Simulation summary

VW3Cr4 (110) surface [P4/mmm], 10.5 Å thick film
functional: GGA-PBEsol
density of states within about 0.2 eV of the Fermi energy: 0.874 states/eV per atom

Hf2Mn3Fe, film with its surfaces parallel to the (10-10) planes, ≈12-Å-thick layer, indices in the ordered crystal's lattice basis
functional: r²SCAN
remark: doubtful
density of states within about 0.2 eV of the Fermi energy: 0.783 states/eV per atom
spin polarization near E_F: 4.76 %
highest spin magnetic moment among all atomic sites: 3.626 Bohr magnetons

Ca2YZn3 [P4/mmm]
functional: HSE
density of states within about 0.2 eV of the Fermi energy: 0.532 states/eV per atom

MgCe2Ni2 (100) surface [P4/mbm], 11.2 Å thick film
functional: r²SCAN
remark: doubtful: the cell isn't fully relaxed
density of states within about 0.2 eV of the Fermi energy: 1.464 states/eV per atom
spin polarization near E_F: 36.32 %
highest spin magnetic moment among all atomic sites: 0.953 Bohr magnetons

PtNi6Zn2 [C2/m]
functional: vdW-DF
density of states within about 0.2 eV of the Fermi energy: 1.192 states/eV per atom
spin polarization near E_F: -52.18 %
highest spin magnetic moment among all atomic sites: 0.339 Bohr magnetons

ordered W0.5Mo0.5Si (110) surface [P4mm], 8.9 Å thick film
functional: GGA-PBEsol
density of states within about 0.2 eV of the Fermi energy: 0.478 states/eV per atom

TiSiSb (100) surface [P4/nmm], 9.0 Å thick film
functional: r²SCAN+D3(BJ)-ATM
remark: doubtful: the k-mesh, or the interpolation on it, may be too coarse
density of states within about 0.2 eV of the Fermi energy: 0.662 states/eV per atom

SrAgGe3 (100) surface [I4mm], 9.1 Å thick film
functional: r²SCAN
remark: doubtful
density of states within about 0.2 eV of the Fermi energy: 0.257 states/eV per atom